According to DFT-HSE06, Cd3MnTe4 (R3m) (spins alternating (10-10) planes) has a maximum atom-resolved spin moment of 4.493 μB.
According to DFT-HSE06, monoclinic AgRhP$_2$O$_8$ (C2/m, monoclinic) (+3% (001) biaxial strain) has a maximum atom-resolved spin moment of 0.645 μB.
At the LDA+U level, Tl2FeF5 (P4/mmm) shows a maximum atom-resolved spin moment of 4.266 μB.
According to DFT-HSE06, rhombohedral ErAgS$_2$ (R$\bar{3}$m, rhombohedral) has a maximum atom-resolved spin moment of 2.959 μB.
At the PBEsol+SOC level, monoclinic Gd$_2$Si$_2$O$_7$ (C2/m, monoclinic) shows a maximum atom-resolved spin moment of 6.742 μB and a largest magnitude of the atomic orbital moment μ$_L$ of 0.015 μB.
According to DFT-PBEsol, tetragonal CoUPbBaO$_6$ (P4/nmm, tetragonal) has a maximum atom-resolved spin moment of 2.382 μB, a G$_{Hill}$ of 52.94 GPa, an E$_{Hill}$ of 137.6 GPa, a maximum zone-centre phonon frequency ω$_{max}$ of the modelled cell of 679.5 cm^-1, a VRH Poisson's ratio of 0.300 and a polycrystalline longitudinal sound velocity of 4.663 km s⁻¹.
According to DFT-r2SCAN, Ca3Mn2O7 (I4/mmm) (remark: not the ground state) has a maximum atom-resolved spin moment of 2.512 μB.
According to DFT-HSE06, Cu2GaFeO4 (P-6m2) has a maximum atom-resolved spin moment of 4.172 μB.